Simulation summary

Formula  Symmetry  System  Method  Elastic strain energy [meV per atom]  Average in-plane stress (tensile positive) [GPa]
ordered Si0.5Ge0.5  I-4m2, #119  -2.4% biaxial strain parallel to (001)  Tersoff (force field)  11.82  -3.767
Ge3Hf3N8  P-6, #174  +2% equibiaxial strain in (0001), other strain components zero  DFT-PBEsol  11.03  6.191
Hf2N2O  C2/c, #15  -2% biaxial strain parallel to (001)  DFT-r2SCAN  16.67  -10.65
BaPbZr2O6  Amm2, #38  -2% biaxial strain parallel to (100)  PET-OMAD-S+D3(BJ) (machine-learned potential)  12.36  -7.283